amorphous InGaZnO4 cooled from the melt at 270 K/ps, Zn atom (bonded to 4 O; 2.85 Å from the defect) at an O vacancy (charge 0; the missing O was bonded to 2 In and 1 Zn; nearest metals Zn at 1.7 Å, In at 1.9 Å, In at 2.4 Å, Zn at 2.9 Å and Zn at 3.1 Å) by LAK on r2SCAN geometries (remark: such values missed their lab check; a learned potential made the glass) -> ⁶⁷Zn quadrupolar coupling constant C_Q 28.1 MHz